1. initially clean TiO2-terminated tetragonal SrTiO3(001) slab with 7.4 HCl per square nanometre adsorbed, periodic surface cell, 1.21 nm² in area: r²SCAN+rVV10 (remark: a rebuilt layer, which a real surface needn't reach; from a provisional projection) mean ICOHP of the intact back bonds to Sr, Ti before the modification (surface O bonded to 1 H of the added atoms) -2.65 eV, mean ICOHP of the intact back bonds to Sr, Ti after the modification (surface O bonded to 1 H of the added atoms) -1.61 eV